Simulation summary

DFT-r2SCAN gives ReGaGe (P4/nmm, tetragonal) a net magnetic moment μ of 0.00 μB per atom.
derived from HSE06 and from a hydrogen-like model (on r2SCAN+rVV10's band mass) predicts that Al_Ti in titanium nitride fluoride (Pmmn, orthorhombic) has a depth of the dopant acceptor level from the nearest band edge of 0.00 eV.